Calculated properties

compound & space group & case & method & result & experiment \\
\hline
Nb₃B₈ & C2/m & - & GGA-PBE & density 5.67 g/cm³; energy above competing phases 56 meV/atom; cohesive energy 7.02 eV/atom; states at Fermi level 0.24 per eV per atom & - \\
Ba₃(AsO₄)₂ & R-3m & - & GGA-PBEsol & density 5.69 g/cm³ & density 5.6 g/cm³ (trigonal) \\
AcHfTaO₆ & P312 & - & r2SCAN meta-GGA & density 8.41 g/cm³; cohesive energy 7.47 eV/atom & - \\
UO₂Br₂ & C2/m & - & r2SCAN+U & density 3.53 g/cm³; energy above competing phases 54 meV/atom & - \\
Ca₃Ga₂N₄ & C2/c & - & r2SCAN meta-GGA & volume 13.6 Å³ per atom & - \\
Rb₂PtS₂ & Immm & - & HSEsol & net moment 0.00 μB per atom & - \\
Ba2Co2O5 & Pmn21 & - & r2SCAN+U & net moment 0.00 μB per atom & - \\
CePt₄Al₄ & I4/mmm & compare: elements & RPBE & volume in RPBE 17.73 Å³ per atom; formation energy in RPBE -1.014 eV per atom; largest moment on an atom in RPBE 0.00 μB & - \\